r²SCAN+rVV10 predicts that Cs<sub>4</sub>HgBi<sub>2</sub> [R-3m] has a D<sub>calc</sub> of 4.90 g/cc, an energy relative to competing phases of -25 meV/atom and a cohesive energy (E<sub>coh</sub>) of 1.81 eV atom⁻¹.